Simulation summary

magnesium molybdenum nitride MgMoN₂ (P6₃mc) by SCAN → electron band mass 0.56 m_0
GeH2Br2 (C2/m), on the lattice of GeH2Cl2 by rVV10 → electron band mass 0.38 m_0
La4SiGeBr4 (P2/m), +3.6% shear strain between [100] and [010] by rev-vdW-DF2 (remark: doubtful: the gap is so narrow that the bands may be inverted) → electron band mass 0.26 m_0
ZnMg₅Se₃Te₃ (P3m1), +1.5% biaxial strain parallel to (112̄0) by LDA → electron band mass 0.15 m_0
BaSiP₂O₈ (C2/m) by LDA → electron band mass 0.52 m_0
MgAgAlSe3 (Cc) by r2SCAN → electron band mass 0.18 m_0
tin zinc sulfide SnZnS₂ (P6₃mc) by vdW-DF-cx → electron band mass 0.46 m_0
C12H18Cd2Cl4N6Se2 (P-1) by HSE06+D3 (remark: doubtful) → electron band mass 2.99 m_0